Simulation summary

V_O defect in amorphous In-Ga-Zn oxide, In/Ga/Zn = 2/3/1 (mean over 5 sites with 2 In + 1 Ga + 1 Zn around the O site, Fermi level at the conduction band minimum, against ½O2) was studied in DFT-HSE06 (remark: a learned potential made the glass; not checked against measurements), where its E_form, charge state +2 equals 2.89 eV.